Computed values

Q: What does r2SCAN+D4 give for B4P3Bi (space group I-42m)?
A: The electron effective mass is 0.22 m₀.